Crystal; Symmetry; System; Method; Remark; Result
bare (100)-oriented germanium surface with asymmetric dimers in a primitive (2×2) pattern; -; "N atom (in C8H24N4Ta; bonded to 2 C and Ta; N-C 1.45 to 1.46 Å, N-Ta 1.97 Å) of reacted Ta(NMe2)5 (split into C8H24N4Ta (on Ge) and C2H6N (on Ge)), adsorption density 0.78 nm⁻²"; HSE06 ΔSCF on r2SCAN+rVV10 geometries; "not checked against measurements; other products may be lower"; N 1s BE shift, ref. N bonded to 2 C and Ta in gaseous Ta(NMe2)5, averaged over 5 such atoms 0.69 eV
reaction Mo(CO)6* → Mo(CO)5* + CO* on Si-terminated tetragonal MoSi2(112) precovered with 4.8 I per nm²; -; slab area 1.65 × 10⁻¹⁴ cm² per cell; r2SCAN+rVV10//rev-vdW-DF2; the same calculation in rev-vdW-DF2 missed its lab check on clean surfaces' barriers; "activation energy from the adsorbed reactant 1.35 eV; transition-state energy relative to the gas-phase reactant 0.77 eV"
reaction HCOOH* → HCO* + OH* on Ru(0001) precovered with 1.3 dmpd per nm²; -; 1.59 nm² cell, dmpd: 2,4-dimethylpentadienyl; RPBE//rev-vdW-DF2; an adsorbed state may be short-lived; reverse barrier referenced to the products adsorbed separately 0.77 eV
adsorbate-free Al (111) facet; -; "C atom (in CH3; bonded to 3 H, and to Al of the surface) of the adsorbed product of the step GaMe3 → GaMe2* + Me*, adsorption density 0.91 nm⁻²"; r2SCAN+rVV10; the product may have lower forms; "carbon–hydrogen bond length 1.09 angstrom; C–Al bond length to the surface 2.01 angstrom; Δz above the uppermost heavy atom of the adsorbate-free surface 2.6 angstrom"
crystalline InGaZnO4 (R3m) at a substitutional Y doping level of 1.4×10²¹/cm³ (Zn-site fraction 11.1%); -; host crystal with unmixed Ga and Zn layers at its undoped r2SCAN lattice constants, regularly spaced neutral dopants, without spin-orbit effects; r²SCAN; not checked against measurements; free-electron-to-donor ratio n/ND 1
HCO adsorbed on Rh(211) precovered with 1.7 (MeCp) per nm²; -; 1.78 nm² cell; rev-vdW-DF2; "this method missed its lab check on clean surfaces; the layer rearranges into a lower form than its reference; the clean surface's cell may differ in width"; change in adsorbate binding energy from the clean surface (positive = weakened, negative = strengthened) -0.02 eV
adsorbate-free Mo (110) facet; -; B atom (bonded to 3 H, and to 3 Mo of the surface) of intact adsorbed BH3, adsorption density 0.89 nm⁻²; RPBE ΔSCF on r2SCAN+rVV10 geometries; its lab check passed, but had no case like this; B 1s core-level binding energy relative to EF (calibrated against one experimental peak) 188.73 eV
Mo2N; I41/amd; Ge at the N position; optB86b-vdW on r2SCAN geometries; "not checked against measurements; the host's order may not be its lowest; the perfect host can distort, which makes this less sure"; dissolution energy of Ge with bulk Ge and N2 as reference states 4.84 eV
amorphous In-Ga mixed oxide with a molar In-to-Ga ratio of 3:1; -; O atom (bonded to 3 In at 2.07 to 2.15 Å), defect-free, melt-quenched sample 6; r²SCAN; "such values missed their lab check; a learned potential made the glass"; "¹⁷O NMR quadrupolar coupling parameter C_Q 4.60 MHz; quadrupolar asymmetry parameter ηQ 0.46"
GaSb; -; defect pair of Be at the Ga position and a missing Sb atom, charge 0, Cs symmetry, local vibrational mode: the 3rd highest of 3; RPBE at r2SCAN's lattice; -; harmonic frequency calculated in the 64-atom host supercell with one k-point 248 cm^-1
adsorbate-free Cu (111) facet; -; C atom (bonded to 3 F and I) of intact adsorbed CF3I, adsorption density 1.14 nm⁻²; r2SCAN ΔSCF on r2SCAN+rVV10 geometries; not checked against measurements; "vacuum-referenced C 1s BE shift (adsorbate-free substrate's work function added) from the gas-phase CF3I value for C with bonds to 3 F and I -4.67 eV; initial-state part of the C 1s shift (relative to C bonded to 3 F and I in gaseous CF3I, after adding the adsorbate-free surface's work function) -0.37 eV; final-state (screening) part of the C 1s shift (relative to C bonded to 3 F and I in gaseous CF3I, after adding the adsorbate-free surface's work function) -4.30 eV"
(100) surface of β-ZrF4 with one ZrF4 unit added; -; reaction Zr(OCH3)3* + F* → ZrF(OCH3)3(g) at the added Zr atom (originally bonded to 6 F), periodic surface cell, 1.54 nm² in area; rev-vdW-DF2//r2SCAN+rVV10; not checked against measurements; energy cost of releasing the etch product from the surface into the gas phase 2.49 eV
rearranged form of amorphous Al2O3 with F; -; recoil ejection of AlF from the surface, kick along the outward normal to the group AlF as a whole, which has 3 Al-O bonds to the surface and whose Al lies 1.40 Å below the highest atom, 1.11 nm² cell at 0 K, one trajectory after a recoil of 18.28 eV; r2SCAN molecular dynamics; a learned potential made the glass; "increase in potential energy at t = 6.18 fs 1.56 eV; increase in potential energy at t = 12.52 fs 4.32 eV; increase in potential energy at t = 19.33 fs 6.99 eV; increase in potential energy at t = 28.59 fs 9.53 eV; increase in potential energy at t = 38.4 fs 10.86 eV; increase in potential energy at t = 49.38 fs 11.77 eV"
polar orthorhombic (Pca21) ZrO2 with La on 12.5% of the cation sites and W on 6.25% of the cation sites; -; stress-free, Zr26La4W2O64 SQS supercell, one configuration; r2SCAN+rVV10; -; "average Bader charge per La atom 2.16 e; average Bader charge per Zr atom 2.68 e; average Bader charge per W atom 3.10 e; average Bader charge per O atom -1.32 e"
RuSi; Pm-3m; Ni at the Ru position, chemical potentials bounded by the elemental phases or spontaneous vacancy formation, competing compounds not considered; r²SCAN; not checked against measurements; "defect formation energy of dissolved Ni, Ru-rich chemical potentials, bulk Ni reference 0.57 eV; defect formation energy of dissolved Ni, Si-rich chemical potentials, bulk Ni reference 0.30 eV"
amorphous In-Ga mixed oxide with a molar In-to-Ga ratio of 1:2; -; "Ga atom (bonded to 4 O; 3.97 Å from the defect) at an O vacancy holding one H (charge +1; as H on metal; the missing O was bonded to 1 In and 2 Ga; nearest metals Ga at 1.9 Å, In at 2.2 Å, Ga at 2.3 Å, Ga at 3.1 Å and Ga at 3.7 Å)"; r²SCAN; "not checked against measurements; a learned potential made the glass; without the cell's charged background, about 0.2 eV higher per unit of positive charge; with the core hole its sign may differ"; "Ga 1s XPS binding energy shift (initial-state approximation) referenced to the mean of all Ga sites in the defect-free film 0.40 eV; change in the atom's initial-state Ga 1s binding energy on introducing the defect -0.07 eV"